r²SCAN run on MnRhCoSi (F-43m) finished: formation energy = -0.6 eV per atom